Computed values

LAK + Boltzmann transport with a constant mean free path predicts that yttrium rhodium silicide (Y$_{2}$RhSi$_{3}$) (P6$_{3}$/mmc, hexagonal) (crystal structure from r2SCAN) (remark: not checked against measurements) has a transverse orbital magnetoresistance ratio averaged over three axes for field times mean free path of 100 T nm of 4.6 %, a transverse orbital magnetoresistance ratio averaged over three axes for field times mean free path of 1000 T nm of 100 %, an ordinary (orbital) longitudinal magnetoresistance averaged over three axes at a field–mean-free-path product of 100 T nm of 2.0 % and an ordinary (orbital) longitudinal magnetoresistance averaged over three axes at a field–mean-free-path product of 1000 T nm of 23 %.

rev-vdW-DF2 predicts that free-standing 1T-HfS$_{2}$ monolayer with Ta at the Hf site (remark: not checked against measurements) has a formation energy when neutral (from bcc Ta and hcp Hf) of 2.16 eV.

r2SCAN+rVV10 gives the etch step (*Si)(*SiH)2Si(OH) + H2O(g) + H2O(g) → (*SiH)2Si(OH)2 + *SiH + H2O(g) (H2O breaking the Si-Si back bond, with a second H2O as the proton's relay) on H-terminated Si(110) (one H per surface Si atom) (simulation cell of 1.25 nm²) a product Si-O bond length (new bond) of 1.65 Å and a product Si-H bond length (new bond) of 1.49 Å.

r2SCAN+rVV10//rev-vdW-DF2 gives the reaction step from Al(CH$_{3}$)$_{3}$F* and MoF$_{5}$* to Al(CH$_{3}$)$_{2}$F* and Mo(CH$_{3}$)F$_{5}$* on the Mo(321) facet (remark: the same calculation in rev-vdW-DF2 missed its lab check; a bond is so stretched that an adsorbate may be little more than its pieces; the barrier may be far too high, as the path may not begin at the reactant's lowest pose; only an estimate, as no saddle converged) an E$_{a}$ relative to separately adsorbed reactants of 1.10 eV.